First-principles data

When orthorhombic Zr5B4 (Pnma, #62) is calculated with r2SCAN, the atomic volume is 14.8 Å3/atom.